First-principles data

Within WC, TiFeNiAl (#216) is found to have a N(E) within ~0.2 eV of EF of 0.740 states/eV per atom, a mean carrier speed at the Fermi energy of 2.793 10⁵ m/s and a near-EF spin polarization of 3.58 %.
MoPt3 (#221) ((001) biaxial strain, ε = +1.5%) was studied in AM05, where its N(E) within ~0.2 eV of EF equals 1.233 states/eV per atom, its near-EF spin polarization equals 10.28 %, its largest atomic spin magnetic moment equals 1.131 μB, its elastic strain energy equals 6.671 meV per atom and its average in-plane stress (tensile positive) equals 4.853 GPa.
Within HSE, TiMoIr2Co4 (#38) is found to have a N(E) within ~0.2 eV of EF of 0.338 states/eV per atom.
Within LAK, RhAlCu2 (#25) ((001) biaxial strain, ε = -2%) is found to have a N(E) within ~0.2 eV of EF of 0.375 states/eV per atom.
In experiments on unstrained MnCo2Sn (L2_1, Fm-3m), the ordered moment is 4 μB (for Mn). Within HSEsol, Heusler MnCo2Sn ((111) biaxial strain, ε = +1%) is found to have a N(E) within ~0.2 eV of EF of 0.566 states/eV per atom, a near-EF spin polarization of -49.91 % and a largest atomic spin magnetic moment of 3.803 μB.
Within HISS+SOC, PdNi2InSb (#156) ((0001) biaxial strain, ε = +3%) is found to have a N(E) within ~0.2 eV of EF of 0.365 states/eV per atom, an elastic strain energy of 25.53 meV per atom and an average in-plane stress (tensile positive) of 7.942 GPa.
Within rVV10, Hg2Sn2Se3Te (#38) is found to have a N(E) within ~0.2 eV of EF of 0.398 states/eV per atom.
AuSnBi (#166) was studied in r²SCAN, where its N(E) within ~0.2 eV of EF equals 0.351 states/eV per atom.
Within r²SCAN, PuIr2Si2 (#129) (+2.25% [110] uniaxial strain) (remark: not the ground state) is found to have a N(E) within ~0.2 eV of EF of 0.738 states/eV per atom, a near-EF spin polarization of 35.71 %, a largest atomic spin magnetic moment of 4.836 μB, an elastic strain energy of 5.000 meV per atom and a σ_uniaxial (tensile > 0) of 3.985 GPa.
Within optB86b-vdW+U, SrMoPO2 (#123) (under an applied pressure of 4 GPa) is found to have a N(E) within ~0.2 eV of EF of 0.308 states/eV per atom.
Within r2SCAN+SOC, AgCrRh2 (#123) (remark: doubtful: a missing or small moment may come from starting with too little spin, or none) is found to have a N(E) within ~0.2 eV of EF of 0.977 states/eV per atom.
Ga3AlN2As2 (#6) ((001) in-plane biaxial strain of +2%, no out-of-plane cell relaxation) was studied in GGA-PBEsol, where its N(E) within ~0.2 eV of EF equals 0.040 states/eV per atom, its elastic strain energy equals 8.437 meV per atom and its average in-plane stress (tensile positive) equals 4.111 GPa.
Mo3Co4Sn2 (P-3m1) was studied in r2SCAN+rVV10, where its N(E) within ~0.2 eV of EF equals 0.569 states/eV per atom, its near-EF spin polarization equals 26.56 % and its largest atomic spin magnetic moment equals 1.673 μB.
Y2TaNbSn2 (#115) was studied in GGA-PBEsol, where its N(E) within ~0.2 eV of EF equals 1.037 states/eV per atom.
Measurements on Fe3Al (D03, Fm-3m) find an ordered moment of 2.14 μB (for Fe, the other Fe site, not Fe1). L12 Fe3Al (#221) was studied in DFT-LDA, where its N(E) within ~0.2 eV of EF equals 0.922 states/eV per atom, its near-EF spin polarization equals -4.34 % and its largest atomic spin magnetic moment equals 2.114 μB.
Sn3S4Te2 (P3m1) was studied in r²SCAN, where its N(E) within ~0.2 eV of EF equals 0.227 states/eV per atom.